At the transition-state theory on optB88-vdW//r2SCAN+rVV10 level, the reaction MoF6 → MoF5* + F* at a full inhibitor layer of acetic acid (bound by AcOH → C2H3O2* + ½ H2; 5.6 per nm²) on bare TiN(100) (1.78 nm² cell, gas at 10 Pa) (remark: not checked against measurements; each molecule is taken to wait as the bound ion; from a constrained structure, not a true saddle; other bonds change too; the inhibitors move aside, over an unknown barrier; the top may be a constrained point on the way into the layer; with estimated vibrations) shows a log10 of the back-reaction rate constant in s⁻¹ at 400 °C of 2.5.
According to transition-state theory on rev-vdW-DF2//r2SCAN+rVV10, the reaction InMe3 → InMe2* + Me* (InMe3 = trimethylindium) at a full inhibitor layer of (dimethylamino)trimethylsilane (bound by SiMe3(NMe2) → SiC5H14N* + ½ H2; 2.0 per nm²) on clean Mo(110) (1.54 nm² slab cell, gas phase at 10 Pa) (remark: not checked against measurements; from a constrained structure, not a true saddle; other bonds change too; the inhibitors move aside, over an unknown barrier; the top may be a constrained point on the way into the layer; with estimated vibrations) has a log10 of the back-reaction rate constant in s⁻¹ at 250 °C of -8.0.
At the transition-state theory on optB88-vdW//r2SCAN+rVV10 level, the reaction C6H6N* + H2O → aniline + OH* at a full inhibitor layer of aniline (bound by aniline → C6H6N* + ½ H2; 2.0 per nm²) on clean W(110) (1.48 nm² slab cell, gas phase at 10 Pa) (remark: r2SCAN+rVV10 missed its lab check on layers' densities and losses; a higher saddle may lie on the way; the saddle covers only part of the step; the top comes before the co-reactant splits) shows a log10 of the back-reaction rate constant in s⁻¹ at 250 °C of 7.7 and a lg of the reactive collision probability at the surface at 250 °C of -9.3.
At the transition-state theory on ωB97M-V//r2SCAN+rVV10 level, the reaction Hf(NEtMe)4 → Hf(NEtMe)3* + NEtMe* (Hf(NEtMe)4 = tetrakis(ethylmethylamido)hafnium) on bare a-HfO2 (1.19 nm² slab cell, gas phase at 10 Pa) (remark: r2SCAN+rVV10 missed its lab check on sticking probabilities; crowded by its periodic images; one patch of a glass that a learned potential made) shows a log10 of the back-reaction rate constant in s⁻¹ at 250 °C of 0.2 and a lg of the reactive collision probability at the surface at 250 °C of 0.0.